First-principles data

β-Ga2O3 (C2/m), Ir on Ga's site, on the Ga site with 6 O neighbours at a mean 2.00 Å, net spin 2 μB at charge +2 and 1 μB at charge +1 / r2SCAN (remark: this method missed its lab check) / (+2/+1) charge transition level above the VBM: 0.50 eV / (+2/+1) charge transition level below the CBM: 2.52 eV
(Cp)* → CHCHCHCHCH* step on the Rh(100) surface / optB88-vdW//rev-vdW-DF2 (remark: the same calculation in rev-vdW-DF2 missed its lab check) / activation energy from the adsorbed reactant: 1.06 eV